{"compound": "MgMn4Be10As10", "space_group": "C2/m", "system": "temperature: 300", "method": "Boltzmann equation in the hybrid HSE06", "mean relative phonon linewidth at room temperature (BTE, HSE06) [%]": 1.93}
{"compound": "MgCd4Te5", "space_group": "I-4m2", "method": "r2SCAN+rVV10", "κL along a at room temperature (BTE, r2SCAN) [W/(m K)]": 3.77, "lattice thermal conductivity along the b axis at room temperature (BTE, r2SCAN) [W/(m K)]": 3.77, "κL,c(300 K) from DFT (r2SCAN) + phonon BTE [W/(m K)]": 3.02, "cutoff MFP giving half of the total lattice thermal conductivity at room temperature by the BTE with the r2SCAN meta-GGA [nm]": 125.8, "mean κ_lat at room temperature with no phonon–isotope scattering (r2SCAN phonon BTE) [W/(m K)]": 3.57, "four-phonon scattering fraction for heat-carrying modes at room temperature from the Boltzmann transport equation with r2SCAN [%]": 31.4}
{"compound": "Li2CuSb", "space_group": "Cmcm", "method": "DFT-r2SCAN", "cell volume per atom [Å3/atom]": 17}
{"compound": "Rb2Sn2O3", "space_group": "R-3m, No. 166", "method": "r2SCAN+rVV10", "shear modulus μ [GPa]": 24, "Young's modulus of elasticity [GPa]": 59}
{"compound": "monoclinic HfO2", "space_group": "P21/c, No. 14", "system": "wavelength: 213, thickness: 1200, diameter: 40, bias: 3, gap: HSE06, bands: semilocal", "method": "AMSET (on r2SCAN's bands)", "photodiode electron mobility μn [cm²/Vs]": 23.2, "mobility μp of holes in the photodiode material [cm²/Vs]": 10.5}
{"compound": "Bi3NbO7", "space_group": "P-1, No. 2", "system": "(10-1)-oriented surface", "method": "DFT-r2SCAN", "remark": "perhaps lowered by a distortion", "surface energy per unit area [J/m^2]": 0.6}
{"compound": "Mg2PbAs2", "space_group": "P-3m1, No. 164", "method": "evGW0 from r2SCAN", "minimum direct band gap (evGW0) [eV]": 1.09}
{"compound": "Zn2SnAs2Se", "space_group": "I-4m2", "system": "(001) surface", "method": "DFT-r2SCAN", "remark": "may be polar", "surface energy per unit area [J/m^2]": 1.5}
{"compound": "C20H56Br", "space_group": "C2, No. 5", "system": "wavelength: 633, thickness: 10", "method": "DFT-r2SCAN", "633 nm reflectivity contrast between light polarizations [points]": 51}
{"compound": "V2CrMnSi", "space_group": "Cm, No. 8", "system": "(10-3)-oriented surface", "method": "DFT-r2SCAN", "surface energy per unit area [J/m^2]": 2.3}
{"compound": "orthorhombic SrZrO3", "space_group": "Pnma, No. 62", "system": "(101)-oriented surface", "method": "DFT-r2SCAN", "surface energy per unit area [J/m^2]": 1.3}
{"compound": "w-BN", "system": "(21-30)-oriented surface", "method": "r2SCAN+rVV10", "surface energy per unit area [J/m^2]": 2.7}
{"compound": "Ba6CoSc2Ta3O18", "space_group": "P-6m2", "method": "r2SCAN+rVV10", "formation energy from the elements [eV/atom]": -3.3}
{"compound": "Sc2WC3", "space_group": "P3112, No. 151", "method": "DFT-r2SCAN", "formation energy from the elements [eV/atom]": -0.5}
{"compound": "orthorhombic WO2", "method": "DFT-HSE06", "calculated VBM–CBM gap [eV]": 1.6}
{"compound": "Ba4Pt3Si16P4", "space_group": "P-43n, No. 218", "method": "r2SCAN+rVV10, without spin-orbit coupling, at 300 K", "electron density-of-states effective mass [m0]": 5.09, "DOS effective mass md* for holes [m0]": 4.61}
{"compound": "SrMg3Zn2", "space_group": "P6/mmm, No. 191", "method": "DFT-r2SCAN", "mass density [g/cm^3]": 3.42, "signed distance to the hull of all other phases (positive above) [meV/atom]": -1, "atomization energy per atom [eV/atom]": 1.80, "DOS at EF [per eV per atom]": 0.44}
{"compound": "TbRe4Ge2", "space_group": "Cmmm, No. 65", "method": "linear response in r2SCAN", "electron-phonon coupling strength": 0.88}
{"compound": "ScSbTe3", "space_group": "R3m, No. 160", "system": "temperature: 300, bands: hse06, carriers: holes, doping: 19", "method": "phonons at Γ and the response to a field (r2SCAN)", "static dielectric constant εs (AMSET input)": 44.8, "effective polar optical phonon energy ħω_po [meV]": 16}
{"compound": "Bi2ZnO2F4", "space_group": "P21/c, No. 14", "method": "DFT-HSE06", "cell volume per atom [Å3/atom]": 14}
{"compound": "ScZr6N8", "space_group": "Fm-3m, No. 225", "method": "anisotropic Eliashberg theory in r2SCAN", "anisotropic Migdal–Eliashberg critical temperature Tc (r²SCAN, SOC-corrected where applicable) [K]": 1.9}
{"compound": "LiTl2CrF6", "space_group": "R-3m", "method": "DFT-r2SCAN", "remark": "the magnetic order is undecided", "net magnetization [μB per atom]": 0.3}
{"compound": "B21O24N5", "space_group": "R32, No. 155", "method": "r2SCAN, at 300 K with vibrations", "equilibrium volume at room temperature (r2SCAN + phonons) [Å3/atom]": 17.09}
{"compound": "BeZr6Cl12", "space_group": "P-1", "method": "DFT-r2SCAN", "formation energy from the elements [eV/atom]": -1.9}